First-principles data

Ba2ZrS2Te2 [I4/mmm], +3% uniaxial strain along [001] by r2SCAN meta-GGA => computed lowest direct bandgap 0.333 eV
Ba2Si3O8 [P2_1], -0.75% biaxial strain in the (001) plane by r2SCAN meta-GGA => distance from oxygen to the furthest atom in its first coordination sphere 1.669 angstrom, lattice strain Δd/d_0 of the (001) planes 0.574 %
BaMgZn5P2 [P4/mmm] by MACE-MPA-0 (machine-learned potential) => V/N 19.3 Å3/atom
Ti2TaMoRh2 [P4mm] by r2SCAN meta-GGA => DOS within ~0.2 eV of E_F 0.929 states/eV per atom
Ta2RhAuCo2Cd2 [P-4m2], +1% biaxial strain in the (110) plane by PBEsol+DMFT => maximum long-time d-shell magnetic moment in the paramagnetic phase 0.790 Bohr magnetons, largest instantaneous d-shell magnetic moment 1.546 Bohr magnetons, quasiparticle mass renormalisation 1.875
Hf3Nb2N5 [C2/m] by rev-vdW-DF2 => DOS within ~0.2 eV of E_F 0.300 states/eV per atom
Cs2SeI6 [Fm-3m] by N12 => conduction-band effective mass 0.29 m_0
Fe7Sn [I4/mmm] by PBEsol+DMFT => computed bandgap 0.00 eV